First-principles data

According to DFT (r2SCAN), the point defect Bi_Ta in PdTa (space group P4/nmm) (substitution level 1/16) has a substitutional energy of 1.4 eV. According to PET-OMat-S+D3(BJ) (machine-learned potential), the point defect As_Te (site 1 of 2) in Cd3Hg3S4Te2 (space group P3m1) (substitution level 1/6) has a substitutional energy of 0.7 eV. At the DFT-PBEsol level, the point defect Cd_Ag in AgAu2Sn (space group P4/mmm) (substitution level 1/8) shows a substitutional energy of -0.1 eV. At the N12 level, O substituting for S (site 1 of 2) in Zr4S2Se5Te (space group P3m1) (1 in 6) (remark: doubtful: it includes the strain energy of another functional's geometry) shows a substitutional energy of -2.4 eV. According to rMS-RPBEl, the point defect Al_Sn in Hf2S3Se3Sn (space group P3m1) (substitution level 1/4) (remark: doubtful: it includes the strain energy of another functional's geometry) has a substitutional energy of -0.4 eV. At the hybrid DFT (HSE06) level, N substituting for O in Rb2IrO2F4 (space group C2/m) (1 in 8) (remark: doubtful: it includes the strain energy of another functional's geometry) shows a substitutional energy of 3.0 eV. According to DFT (r2SCAN), the point defect Ge_P (site 2 of 3) in Al5GaP6 (space group P31m) (substitution level 1/18) has a substitutional energy of 2.8 eV. At the optB88-vdW level, the point defect Ta_Zr in In3Ir2TiZr2 (space group Amm2) (substitution level 1/6) (remark: doubtful: it includes the strain energy of another functional's geometry) shows a substitutional energy of 1.3 eV. According to DFT-PBEsol, the point defect Co_Ge (8-fold site) in Ca5Ge3O (space group Fmmm) (substitution level 1/12) has a substitutional energy of 3.3 eV. At the DFT-PBEsol level, the point defect La_Sr in Pt3RhSi4Sr2 (space group P-4m2) (substitution level 1/8) shows a substitutional energy of -1.0 eV. According to r2SCAN+D3(BJ), Ta substituting for Hf (site 1 of 3) in Hf3Ti2Se9Te (space group P3m1) (1 in 9) has a substitutional energy of 2.2 eV. At the PET-OMat-S (machine-learned potential) level, the point defect Bi_Sc in B1 scandium monoselenide (substitution level 1/16) shows a substitutional energy of 4.7 eV. According to SevenNet-0 (machine-learned potential), the point defect Se_Bi in a sheet of BiCuZn (substitution level 1/8) has a substitutional energy of -0.6 eV. At the DFT-PBEsol level, the point defect Al_Zn (site 4 of 4) in HgTe3Zn2 (space group Pm) (substitution level 1/8) (remark: doubtful) shows a substitutional energy of 0.8 eV. At the PET-OMAD-S (machine-learned potential) level, Sb substituting for Te (next to 3 Ta) in Hf2TaS4Te2 (space group P3m1) (1 in 8) (remark: doubtful: it includes the strain energy of another functional's geometry) shows a substitutional energy of 0.8 eV. At the hybrid DFT (HSE06) level, the point defect Co_Au (next to 4 Ag, 2 Au and 6 Zn) in Ag2Au5Zn5 (space group C2/m) (substitution level 1/15) shows a substitutional energy of 0.3 eV. At the MACE-MPA-0 (machine-learned potential) level, the point defect I_Br in BrCl6Cs2Cu (space group I4/mmm) (substitution level 1/4) shows a substitutional energy of -0.1 eV. According to DFT (r2SCAN), the point defect Ir_Ta in θ-tantalum nitride (substitution level 1/18) has a substitutional energy of 4.9 eV. According to DFT (r2SCAN), Cu substituting for Pt in LaPt4Zn (space group F-43m) (1 in 16) has a substitutional energy of 0.5 eV. At the DFT-PBEsol level, the point defect Sb_Ge (site 4 of 6) in Ge11Sn (space group C2) (substitution level 1/22) shows a substitutional energy of 0.3 eV. At the SevenNet-l3i5+D3(BJ) (machine-learned potential) level, the point defect S_O (site 3 of 3) in C-type lutetium pyrosilicate (substitution level 1/28) shows a substitutional energy of 4.0 eV. At the DFT-PBEsol level, the point defect Cd_Ga (site 2 of 2) in AgGa2Se4 (space group I-4) (substitution level 1/10) shows a substitutional energy of 1.0 eV. At the MS0 level, the point defect Pt_Ni in CuAl2-type NiTa2 (substitution level 1/8) (remark: doubtful: it includes the strain energy of another functional's geometry) shows a substitutional energy of -0.9 eV. According to r2SCAN+D3(BJ)-ATM, Ti substituting for Ca (site 1 of 3) in Ca6Si2O (space group P21/c) (1 in 24) (remark: doubtful: it includes the strain energy of another functional's geometry) has a substitutional energy of 1.6 eV. At the vdW-DF-cx level, the point defect Ag_Pd (site 3 of 4) in Pd20Te7 (space group R-3) (substitution level 1/20) (remark: doubtful: it includes the strain energy of another functional's geometry) shows a substitutional energy of 0.3 eV. According to MACE-MPA-0 (machine-learned potential), the point defect Te_P (6-fold site) in Mo2P3 (space group P-6m2) (substitution level 1/21) has a substitutional energy of 2.5 eV. According to optB88-vdW, the point defect Pt_Au (next to 4 In and 4 Sb) in Au3BiIn3Sb2 (space group P3m1) (substitution level 1/12) (remark: doubtful: it includes the strain energy of another functional's geometry) has a substitutional energy of -0.7 eV. At the DFT (r2SCAN) level, the point defect C_N (site 2 of 6) in AlIn2N3 (space group P3m1) (substitution level 1/18) shows a substitutional energy of 3.2 eV. At the DFT (r2SCAN) level, the point defect S_Se in Ag3RbSe2 (space group P-3m1) (substitution level 1/12) shows a substitutional energy of 0.0 eV. According to MACE-MPA-0 (machine-learned potential), the point defect Te_Se in Pb5S5SeSn (space group P3m1) (substitution level 1/4) has a substitutional energy of 0.4 eV. At the hybrid DFT (HSE06) level, the point defect Br_Fe (4-fold site) in iron(II,III) oxide (space group Fd-3m) (substitution level 1/12) (remark: doubtful: it includes the strain energy of another functional's geometry) shows a substitutional energy of 4.0 eV. At the r2SCAN+SOC level, Al substituting for Zn (site 3 of 3) in Ca2Zn4Ga3Si (space group P-4m2) (1 in 12) (remark: doubtful: it includes the strain energy of another functional's geometry) shows a substitutional energy of 0.1 eV.